barium strontium telluride BaSr2Te3 (space group C2/c, monoclinic) by DFT-PBEsol -> hole mass (harmonic mean over directions) 0.342 m_e, shear modulus (Hill average) 20.07 GPa, Young's modulus (Hill average) 50.37 GPa, highest zone-centre vibration of the computed cell 137.1 cm⁻¹, Poisson's ratio (Hill average) 0.255, longitudinal speed of sound in a polycrystal 3.470 km/s
B4P3As (space group I-42m, tetragonal) by GLLB-SC -> hole mass (harmonic mean over directions) 0.268 m_e
Ag3CdHg2P3S12 (space group C2, monoclinic) by DFT-r2SCAN -> hole mass (harmonic mean over directions) 0.708 m_e, energy of mixing from AgHgPS4 and AgCdPS4 in the I-4 structure -0.086 meV/atom
Cs2Na4CuAgO4 (space group Cmmm, orthorhombic) by PBEsol+U (remark: doubtful) -> hole mass (harmonic mean over directions) 2.467 m_e
KMgSbBr4Cl2 (space group C2, monoclinic) by DFT-r2SCAN (remark: doubtful) -> hole mass (harmonic mean over directions) 2.909 m_e
Li3WO3F3 (space group R3, rhombohedral) by DFT-PBEsol (remark: doubtful) -> hole mass (harmonic mean over directions) 3.470 m_e
Cs2GeBr5I (space group I4mm) by DFT-r2SCAN (remark: doubtful) -> hole mass (harmonic mean over directions) 1.001 m_e
indium tantalum niobium oxide In2TaNbO8 (space group P2, monoclinic) by DFT-HSE06 -> hole mass (harmonic mean over directions) 1.874 m_e, energy of mixing from InTaO4 and InNbO4 in the P2/c structure -0.053 meV/atom
SrCa7N4H4 (space group R3m, rhombohedral) by DFT-PBEsol (remark: doubtful) -> hole mass (harmonic mean over directions) 3.020 m_e
Rb4KH5 (space group R-3m) by OFR2 (remark: doubtful) -> hole mass (harmonic mean over directions) 1.039 m_e
AlGaSiO5 (space group Cmc21) by rev-vdW-DF2 -> hole mass (harmonic mean over directions) 1.996 m_e
Mo2S2SeTe (space group C2/m, monoclinic) by r2SCAN+rVV10 -> hole mass (harmonic mean over directions) 1.103 m_e
Zn5Te3Se2 (space group C2, monoclinic) by WC -> hole mass (harmonic mean over directions) 0.216 m_e
hafnium zirconium tin sulfide Hf2Zr2SnS10 (space group C2/m, monoclinic) by DFT-r2SCAN -> hole mass (harmonic mean over directions) 0.838 m_e
CsLiCdSe2 (space group I-4m2) by HSE12s -> hole mass (harmonic mean over directions) 0.638 m_e
lithium tantalum oxide Li2TaO3 (space group C2/m, monoclinic) by DFT-PBEsol (remark: doubtful: the gap is so narrow that the bands may be inverted) -> hole mass (harmonic mean over directions) 1.450 m_e
Pb4Sn2S2Te3Se (space group Amm2, orthorhombic) by EV93 -> hole mass (harmonic mean over directions) 0.275 m_e
thallium potassium sulfide TlKS (space group Pnma, orthorhombic) by optB88-vdW (remark: doubtful: it relaxed to a cell whose proportions differ from the given one's by over 8%) -> hole mass (harmonic mean over directions) 2.198 m_e
barium strontium calcium telluride Ba2SrCaTe4 (space group P2/m, monoclinic) by DFT-r2SCAN -> hole mass (harmonic mean over directions) 0.418 m_e, shear modulus (Hill average) 20.32 GPa, Young's modulus (Hill average) 50.79 GPa, Poisson's ratio (Hill average) 0.249, longitudinal speed of sound in a polycrystal 3.562 km/s, transverse speed of sound in a polycrystal 2.057 km/s
Ag2AlBSe4 (space group I-4, tetragonal) by DFT-r2SCAN (remark: doubtful) -> hole mass (harmonic mean over directions) 0.752 m_e
LaAuO (space group R-3m) by r2SCAN+D3(BJ)-ATM -> hole mass (harmonic mean over directions) 1.051 m_e
Hf5Zr3N8O4 (space group Imm2, orthorhombic) by MS-B86bl (remark: doubtful) -> hole mass (harmonic mean over directions) 0.567 m_e
AlPS4 (space group C2/m) by HLE16 -> hole mass (harmonic mean over directions) 1.577 m_e
Mg4SnTe4Se (space group Cm, monoclinic) by DFT-r2SCAN -> hole mass (harmonic mean over directions) 1.153 m_e, energy of mixing from Mg4SnTe5 and Mg4SnSe5 in the Imm2 structure -4.625 meV/atom
cadmium zinc selenide Cd4ZnSe5 (space group R3m, rhombohedral) by r2SCAN+D3(BJ) -> hole mass (harmonic mean over directions) 0.252 m_e
HfZrN2O (space group I4mm, tetragonal) by DFT-r2SCAN (remark: doubtful) -> hole mass (harmonic mean over directions) 0.600 m_e
K2YO6I (space group Fm-3m, cubic) by r2SCAN+D3(BJ) (remark: doubtful) -> hole mass (harmonic mean over directions) 1.809 m_e
tetragonal YLF by DFT-PBEsol (remark: doubtful) -> hole mass (harmonic mean over directions) 8.398 m_e
NaHClBr (space group Cm, monoclinic) by PBEsol+D3(BJ) -> hole mass (harmonic mean over directions) 1.819 m_e
YBi3O4Se2 (space group Amm2) by DFT-PBEsol -> hole mass (harmonic mean over directions) 0.500 m_e, shear modulus (Hill average) 36.93 GPa, Young's modulus (Hill average) 96.77 GPa, highest zone-centre vibration of the computed cell 520.2 cm⁻¹, energy of mixing from Bi2O2Se and Y2O2Se in the I4/mmm structure 7.112 meV/atom, Poisson's ratio (Hill average) 0.310
Pb2MgCdSn2Se6 (space group C2, monoclinic) by mTASK -> hole mass (harmonic mean over directions) 0.311 m_e, median energy of the optical transitions 3.815 eV
Sb4TeSe3Br4 (space group P3m1, trigonal) by r2SCAN+D3(BJ) -> hole mass (harmonic mean over directions) 0.856 m_e, shear modulus (Hill average) 11.30 GPa, Young's modulus (Hill average) 28.77 GPa, elastic constant C11 50.46 GPa, elastic constant C12 16.21 GPa, elastic constant C13 11.06 GPa